Calculated properties

Task: estimate the RPBE-D3//r²SCAN+rVV10 result for HBr adsorbate on dimerized Si<sub>0.5</sub>Ge<sub>0.5</sub>(100), 2×1 reconstruction, every dimer atom carrying exactly one H (coverage 0.82 × 10¹⁴ cm⁻², molecular state) (remark: not checked against measurements; one random arrangement of the alloy).
Answer: adsorption energy (negative if bound) -0.21 eV

Task: estimate the r²SCAN+rVV10 result for atomic O adsorbed on fluorinated bixbyite Y2O3(111), with 3.1 bridging F per nm² (0.52 adsorbates per nm²) (remark: not checked against measurements).
Answer: adsorption energy (negative if bound) -2.99 eV and adsorption energy (against half a free O2 molecule) -0.16 eV

Task: estimate the CCSD(T)-corrected RPA+rSE//r²SCAN+rVV10 result for H<sub>2</sub>O on mono-F-terminated Si(100)-(2×1), both dimer atoms carrying one F each (coverage 0.85 × 10¹⁴ cm⁻², molecular state) (remark: not checked against measurements).
Answer: adsorption energy (negative if bound) -0.53 eV

Task: estimate the RPBE//rev-vdW-DF2 result for CH<sub>2</sub>CCHCCH/Mo(321) (remark: the same calculation in rev-vdW-DF2 missed its lab check).
Answer: adsorption energy (negative if bound) -4.48 eV and formation energy (against CH4(g) and H2(g)) 5.17 eV

Q: What does rev-vdW-DF2//r²SCAN+rVV10 give for adsorbed HCl on a hydroxylated α-Al<sub>2</sub>O<sub>3</sub>(0001) slab with 5.1 terminal OH and 5.1 bridging OH per square nanometre (coverage 0.73 × 10¹⁴ cm⁻², molecular state) (remark: not checked against measurements; at best metastable, as a reacted form is lower in r2SCAN+rVV10)?
A: The adsorption energy (negative if bound) is -0.18 eV.

Task: estimate the RPBE-D3//r²SCAN+rVV10 result for Si<sub>2</sub>H<sub>6</sub> adsorbed at the hydroxylated (001) surface of anatase TiO<sub>2</sub>, with a terminal OH density of 4.7 nm⁻² (coverage 0.78 × 10¹⁴ cm⁻², molecular state) (remark: not checked against measurements; the real surface's reconstruction is left out; at best metastable, as a reacted form is lower in r2SCAN+rVV10).
Answer: adsorption energy (negative if bound) -0.49 eV

Task: estimate the optB88-vdW//rev-vdW-DF2 result for SiCl2I2 adsorbed on Si-terminated PtSi(011) (axes b < a < c) (remark: the same calculation in rev-vdW-DF2 missed its lab check; a pose with a barely broken bond is lower; some starts fell apart, so it may be short-lived).
Answer: adsorption energy (negative if bound) -0.71 eV and formation energy (against HCl(g), SiH4(g), HI(g) and H2(g)) -3.67 eV

Task: estimate the HSE06-D3//r²SCAN+rVV10 result for EtSH adsorbed on α-cristobalite SiO2(101) with 2.4 OSiMe3 and 2.4 OH per nm² (coverage 0.61 per nm², intact) (remark: not checked against measurements; one of several forms of this termination).
Answer: adsorption energy (negative if bound) -0.57 eV

Q: What does RPBE-D3//r²SCAN+rVV10 give for CoCp(CO)2 adsorbed on bare amorphous InGaZnO4 (coverage 0.86 × 10¹⁴ cm⁻², molecular state) (remark: not checked against measurements; one small patch, and a learned potential made the glass; a bond of the surface opens)?
A: The adsorption energy (negative if bound) is -1.78 eV.

Q: What does rev-vdW-DF2 give for atomic Cl adsorbed on Si-terminated tetragonal MoSi2(112) precovered with 4.0 N(CH3)2 per nm² (periodic surface cell of 1.24 square nanometres) (remark: this method missed its lab check on clean surfaces)?
A: The adsorption energy (negative if bound) is -3.60 eV and the change in adsorption energy from the clean surface (positive if weaker) is 0.17 eV.

Q: What does rev-vdW-DF2 give for AsH<sub>3</sub> on the bare TiN(100) surface (coverage 0.86 × 10¹⁴ cm⁻², molecular state) (remark: the same calculation in r2SCAN+rVV10 missed its lab check; the program warned about an electronic state)?
A: The adsorption energy (negative if bound) is -0.49 eV.

Task: estimate the optB88-vdW//rev-vdW-DF2 result for N<sub>2</sub>O/Ru(0001) (remark: the same calculation in rev-vdW-DF2 missed its lab check; some starts fell apart, so it may be short-lived).
Answer: adsorption energy (negative if bound) -1.22 eV and formation energy (against NH3(g), H2O(g) and H2(g)) 3.08 eV

Q: What does r²SCAN+rVV10//rev-vdW-DF2 give for CH3NC(CH3)NCH2 adsorbed on Rh(111) (remark: the same calculation in rev-vdW-DF2 missed its lab check; the slab's lower magnetic state isn't used)?
A: The adsorption energy (negative if bound) is -3.44 eV and the formation energy (against CH4(g), NH3(g) and H2(g)) is 3.48 eV.

Task: estimate the RPBE//rev-vdW-DF2 result for Co(CH<sub>2</sub>CHCH<sub>2</sub>)(CO)<sub>3</sub> on Co/Si-terminated CoSi(100) with 3.8 preadsorbed CO per nm² (periodic surface cell of 1.56 square nanometres) (remark: the same calculation in rev-vdW-DF2 missed its lab check on clean surfaces).
Answer: adsorption energy (negative if bound) 0.05 eV

Q: What does HSE06-D3//r²SCAN+rVV10 give for Cl<sub>2</sub> on the bare MgO(100) surface (coverage 0.71 × 10¹⁴ cm⁻², molecular state) (remark: not checked against measurements)?
A: The adsorption energy (negative if bound) is -0.67 eV.

Q: What does r²SCAN+rVV10 give for the SiCl<sub>4</sub>/m-ZrO<sub>2</sub>(-111) adsorption system, fluorinated surface with 18.0 fluorine atoms/nm² (coverage 0.75 × 10¹⁴ cm⁻², molecular state) (remark: not checked against measurements; the surface is metastable, as it has a lower form)?
A: The adsorption energy (negative if bound) is -0.46 eV.